formula & case & method & result \\
\hline
transition state of the gas-phase reaction MoO2(acac)2 + cyclo[NHSiH2NHSiH2] → MoO2(cyclo[NSiH2NHSiH2])(acac) + Hacac & singlet path; second reactant: a molecular model of a silazane ring of two Si; surface modeled: silicon nitride; Hacac: acetylacetone (enol), acac: acetylacetonate & ωB97X-V & H-O distance (forming bond) 1.19 Å; H-O Mayer bond order (forming bond) 0.58 \\
product complex of the gas-phase protolysis Al(CH3CH(CH3)O)(CH3)2 + CH3C(O)OH → Al(CH3C(O)O)(CH3)2 + CH3CH(CH3)OH & spin multiplicity 1 & ωB97X-D3(BJ) & H-O distance (bond that the reaction forms) 1.03 Å; H-O Mayer bond order (bond that the reaction forms) 0.75 \\